{"compound": "rhombohedral Sc-Pd-Zn-Ga compound Sc4PdZn2Ga", "space_group": "R-3m", "method": "DFT-r2SCAN", "plasma energy [eV]": 3.80, "√⟨v_F²⟩ [×10⁵ m/s]": 4.20, "ρ0λ product [×10⁻¹⁶ Ω m²]": 15.6, "lowest Drude plasma frequency [eV]": 3.79, "largest intraband plasma frequency [eV]": 3.80, "ρλ product along the best axis [×10⁻¹⁶ Ω m²]": 15.5}